r2SCAN+rVV10 predicts that the reaction O-H* + RuO4 → O-RuO3(OH)* on model native oxide of Cu: Cu2O(100), bridging OH coverage 5.6 per nm² (in-plane cell area 1.43 nm²) (remark: a structure isn't fully relaxed) has a H–O separation at the saddle point for the bond that forms of 0.97 angstrom, a Ru–O separation at the saddle point for the bond that forms of 2.76 angstrom, a d_TS(O–H) of the bond cleaved in the reaction of 2.43 angstrom, a lower bound for the imaginary normal-mode frequency of the first-order saddle point of 155 cm-1 and a zero-point vibrational energy (ZPVE) correction to the transition-state energy vs separated reactants of -0.03 eV.
r2SCAN+rVV10 predicts that the reaction aniline → NHPh* + H* (by N-H scission, opening one of the surface's Si-O bonds) on a-SiO2 with an OH site density of 4.1 sites/nm² (in-plane cell area 1.45 nm²) (remark: one patch of a glass that a learned potential made; the slab has a lower form) has a H–O separation at the saddle point for the bond that forms of 1.60 angstrom, a N–Si separation at the saddle point for the bond that forms of 1.85 angstrom, a d_TS(N–H) of the bond cleaved in the reaction of 1.06 angstrom, a d_TS(O–Si) of the bond cleaved in the reaction of 2.39 angstrom and a lower bound for the imaginary normal-mode frequency of the first-order saddle point of 231 cm-1.
r2SCAN+rVV10 predicts that the reaction OH* + EtSH → SEt* + H2O (surface group's replacement) on m-HfO2(-111) surface with mixed hydroxylation, 2.3 bridging and 2.3 terminal OH per nm² (in-plane supercell area 1.31 nm²) has a TS distance between the H and O atoms that become bonded of 1.42 angstrom, a TS distance between the Hf and S atoms that become bonded of 2.77 angstrom, a d(S–H) at the TS (bond cleaved) of 1.51 angstrom, a d(Hf–O) at the TS (bond cleaved) of 2.08 angstrom and a lower bound on the size of the imaginary frequency along the reaction coordinate at the TS of 347 cm-1.